Computed values

DFT-r2SCAN gives cubic hafnium dioxide(331) (Fm3̄m, No. 225) (top layer O, then Hf) an average surface stress (fxx + fyy)/2 (positive in tension) of 3.2 N/m.